Simulation summary

RPBE//r2SCAN+rVV10 run on clean Ge(001)-(2×1) under −3.0% biaxial strain, reaction GeH4(g) → GeH3* + H* (dissociative adsorption) at the two atoms of one dimer (bare Ge and bare Ge), lateral cell area of 2.41 nm² (remark: r2SCAN+rVV10 missed its lab check on barriers) finished: Ea from the adsorbed state = 0.76 eV, transition state energy with respect to the isolated reactants = 0.83 eV, energy barrier of the reverse step = 1.74 eV, maximum uphill energy along the reaction pathway, from any state to any later one = 0.83 eV
ωB97M-V//ωB97X-D3(BJ) run on gaseous TiCl2(NMe2), name: dichloro(dimethylamido)titanium finished: energy of the relaxed cation relative to the cation at the neutral geometry = -0.21 eV, anion energy change on optimisation from the neutral molecule's geometry = -0.39 eV
optB88-vdW//rev-vdW-DF2 run on reaction CO* → C* + O* on Al-terminated θ-CuAl2(001) (remark: the same calculation in rev-vdW-DF2 missed its lab check) finished: forward activation barrier from the adsorbed reactant = 0.37 eV, ETS relative to the gas-phase reactant = -0.50 eV
HSE06 on r2SCAN geometries (VASP) run on GaP (space group F-43m), interstitial H at the intrinsic stacking fault on (111), charge +1, relative to its lowest site in the bulk on the polar fault's lower-energy side (remark: not checked against measurements; uncertain by about 0.005 eV from the potential step across the fault) finished: site energy at 1.7 Å from the fault center toward the cation face, next to 1 P = -0.059 eV
HSE06 run on 4H-SiC (space group P63mc), As on Si's site next to a vacancy of C, on the hexagonal site of C and the hexagonal site of Si, net spin 0 μB at charge +1 and 1 μB at charge 0 (remark: such energies were too low in their lab check) finished: photon energy of vertical emission on electron capture at charge +1, if radiative = 0.51 eV, vertical photoionisation energy for electron release from charge state 0 = 1.64 eV, vertical emission energy for radiative hole capture at charge state 0 = 1.50 eV, vertical photoionisation energy for hole release from charge state +1 = 2.63 eV
RPBE ΔSCF on r2SCAN+rVV10 geometries run on clean cubic TaN(100) in a distorted geometry, surface Ta atom (bonded to 5 N, and to Si of the adsorbate; 0.6 Å below the adsorbate-free surface's top heavy atom) beside reacted SiMe3Cl (split into C3H9Si (on Ta) and Cl (on Ta)), coverage = 0.65/nm2 (remark: its lab check passed, but had no case like this; the thin slab distorts; the surface is metastable, as it has a lower form; the slab is probably too thin, so it may be 0.4 eV off; its calibration, in a metal, may not carry over; other products may be lower) finished: Ta 4f7/2 core-electron binding energy (CEBE) from EF on a scale anchored to one measured line = 23.53 eV
PBEsol on HSE06 geometries run on rutile GeO2 (space group P42/mnm), germanium-site vacancy, q = -3, S = 1/2, approximately C1 symmetry finished: spin population summed over all Ge atoms = -0.02 electrons, spin population summed over all O atoms = 1.02 electrons
PBEsol ΔSCF on r2SCAN+rVV10 geometries run on a-SiO2 (4.1 F/nm²), C atom (in CH3AlCl; bonded to 3 H and Al) of reacted AlMe2Cl (split into CH3AlCl (on O) and CH3 (on Si)), coverage = 0.69/nm2 (remark: not checked against measurements; one small patch, and a learned potential made the glass; the surface is metastable, as it has a lower form; other products may be lower) finished: ΔEB(C 1s) relative to gaseous Me2AlCl (reference C bound to 3 H and Al) = -0.54 eV
LDA run on an antiparallel bilayer of SnSe2 sliding from AbC AcB to AbC BaC stacking, under a vertical pressure of 4 GPa, sites lettered from the bottom, anions in capitals (remark: not checked against measurements) finished: 2D elastic tensor component C11 of one layer = 67.7 N/m, 2D elastic tensor component C12 of one layer = 17.0 N/m
r2SCAN+rVV10 run on substrate-free alpha-Al2O3 film (R-3c corundum) with (0001) orientation and 8 layers of cations, 1 adsorbed NH3 per face per 20 Å² surface unit cell, indices based on a 4.8 × 4.8 × 13.0 Å unit cell (remark: not checked against measurements; the lowest empty level may be a vacuum state; sensitive to the arrangement of H; the k-mesh can miss a band edge) finished: mean electron affinity of the two faces = 0.49 eV, theoretical band-gap energy (counting any surface states) = 2.29 eV
B2GP-PLYP-D3(BJ)//ωB97X-D3(BJ) run on capture of a free electron by vapor-phase BH2(NCO) with dissociation to BH2⁻ + NCO (remark: not checked against measurements; a ground state's spin is unsure) finished: thermochemical reaction threshold ΔE(0 K) = 5.81 eV
HSE06 run on monoclinic HfO2 (space group P21/c), cobalt at the hafnium position, overall spin moment 4 μB when the defect charge is +1, 5 μB when it is 0, metastable arrangement when it is +1 (remark: the same atoms are lower as another defect; may be a broken-symmetry spin state; such values missed their lab check) finished: ħΩ (charge +1, +1/0 configuration coordinate) = 24 meV, Franck–Condon relaxation energy in charge state 0 after a vertical transition from charge state +1 = 1.22 eV, electron–phonon coupling strength (Huang–Rhys factor) in charge state 0, from the geometry of charge state +1 = 37, ħΩ (charge 0, +1/0 configuration coordinate) = 28 meV, PL band width W(0 K) for electron capture by the +1 state = 0.53 eV
r2SCAN+rVV10 on rescaled r2SCAN geometries run on AlRu (space group Pm-3m), V_Al–F complex, F coordinated by 2 Al and 2 Ru, one Ru displaced from its site onto the Al sublattice, vacancy formation energy included, F from HF with H2 as by-product, removed Al referenced to elemental Al (remark: not checked against measurements) finished: dissolution energy neglecting zero-point vibrations = 4.47 eV, solution energy E_sol with r²SCAN ZPE = 4.40 eV
optB86b-vdW run on single-layer GaSe topped by a parallel SnSe2 monolayer that slides to take the stacking sequence from AbbA BcA to AbbA CaB, stacking sequence read from the bottom up, capital letters denote anions, lattice-matched by strain (remark: not checked against measurements; sensitive to the choice of valence shells) finished: interlayer binding energy (in AbbA BcA stacking) = 19.42 meV/Å², sliding barrier (out of AbbA BcA stacking) = 18.17 meV per unit cell, sliding barrier per area (out of AbbA BcA stacking) = 1.453 meV/Å², sliding barrier (out of AbbA CaB stacking) = 12.82 meV per unit cell, peak interlayer shear stress (out of AbbA BcA stacking) = 303 MPa
r2SCAN+rVV10 on rescaled r2SCAN geometries run on AlOs (space group Pm-3m), interstitial chlorine diffusion (remark: not checked against measurements; the small cell strains the saddle, raising its energy; the barrier differs much at the rougher settings that chose the path) finished: activation barrier for 3D migration neglecting zero-point vibrational energy = 1.07 eV, ZPE-corrected 3D migration barrier (ZPE from r2SCAN) = 1.06 eV
rev-vdW-DF2 run on the reaction Si3H8* + I* → SiH3SiH2SiH2* + HI* on Si-terminated tetragonal MoSi2(112) (remark: this method missed its lab check) finished: activation barrier with respect to the separately adsorbed reactants = 1.14 eV
LDA run on perovskite SrHfO3:Mg,Nb (1 Mg_Hf + 2 Nb_Hf per 8 f.u.), lowest arrangement found, stress-free, space group P-1, pseudocubic axes a ≤ b ≤ c, single domain at 0 K and fixed strain (remark: not checked against measurements) finished: effective k value along b over ±1 MV/cm = 35.8, b-axis polarisation at 1 MV/cm relative to zero field = 3.08 μC cm⁻², volumetric capacitive energy density at 1 MV cm⁻¹ along b = 1.54 J/cm³
B2GP-PLYP-D3(BJ)//ωB97X-D3(BJ) run on CH3⁻ formation from C2H5Cl by gas-phase DEA with loss of neutral CH2Cl, parent molecule: chloroethane (remark: not checked against measurements) finished: thermochemical reaction threshold ΔE(0 K) = 3.73 eV
RPBE on rescaled r2SCAN geometries run on ScAl3 (space group Pm-3m), freestanding [111]-oriented nanowire, 0.78 nm in diameter,, Al15Sc5 per period, 20 atoms in total (remark: this method missed its lab check on elements' work functions; run without spin, though it may be magnetic) finished: electron work function = 3.72 eV
PBEsol ΔSCF on r2SCAN+rVV10 geometries run on (110) surface of molybdenum with a 2×1 superstructure of oxygen in threefold hollows at half-monolayer coverage, surface O atom (bonded to 3 Mo, and to Ru of the adsorbate; 0.1 Å above the adsorbate-free surface's top heavy atom) beside reacted tricarbonyl(2,3-dimethylbutadiene)ruthenium (split into C8H10O2Ru (on Mo and O) and CO (on Mo)), coverage = 0.89/nm2 (remark: its lab check passed, but had no case like this; other products may be lower) finished: O 1s core-electron binding energy (CEBE) from EF on a scale anchored to one measured line = 530.78 eV
a collision-limit estimate on CCSD(T)//PBE0-D3(BJ) run on gas-phase reaction HfI3 → HfI2 + I (remark: not checked against measurements) finished: log10 of an upper bound on the high-pressure rate constant in s⁻¹ at 200 °C = -22.7, log10 of an upper bound on the high-pressure rate constant in s⁻¹ at 300 °C = -16.0, log10 of an upper bound on the high-pressure rate constant in s⁻¹ at 400 °C = -11.3
RPBE//rev-vdW-DF2 run on TiBr3(ads) → TiBr2(ads) + Br(ads) on Si-terminated C54-phase TiSi2(111) (remark: the top lies below the separated reactants or products) finished: forward activation barrier from the adsorbed reactant = -0.09 eV
r2SCAN with semicore states run on amorphous phase of In-Ga-Zn-O with 3:2:1 cation stoichiometry, O atom (bonded to 2 In and 2 Ga at 1.86 to 2.49 Å), quenched structure 1, no defects (remark: such values missed their lab check; a learned potential made the glass; the sign means little, as η is near 1) finished: ¹⁷O quadrupole coupling constant (C_Q) = -3.12 MHz
r2SCAN run on tetragonal (P42/nmc) phase of Hf0.5Zr0.5O2 doped with Al on 6.25% of cation sites, with 1.56% of the O sites vacant for charge compensation, in-plane lattice fixed to the polar phase's (111) plane at -1% biaxial strain, most stable orientation of this phase, one Hf15Zr15Al2O63 special quasirandom structure (remark: not checked against measurements; the tetragonal cell is distorted, and is tetragonal only on average) finished: orientationally averaged ε∞ = 4.76